Calculated properties

free-standing (111) slab of polar orthorhombic (Pca21) Hf₀.₅Zr₀.₅O₂ with 5 cation layers, polar axis along c, alternating Hf and Zr planes, clean surfaces / r2SCAN+rVV10 (remark: not checked against measurements; includes the effect of the field from its faces' net charge) / excess stress per face along the cell's 7.14 Å edge (positive if tensile) 2.93 N/m / excess stress per face perpendicular to the cell's 7.14 Å edge (positive if tensile) 2.86 N/m / magnitude of the shear excess stress per face along the cell's 7.14 Å edge 0.32 N/m